Computed values

OsWTa2 [No. 225]; r2SCAN; net magnetization: 0.00 μB per atom
Ag2ZnSiS4 [Pc]; r2SCAN; net magnetization: 0.00 μB per atom
W3S4 [R-3]; r2SCAN; net magnetization: 0.00 μB per atom
Bi2Ir2Te3 [R-3m]; r2SCAN+D4; net magnetization: 0.00 μB per atom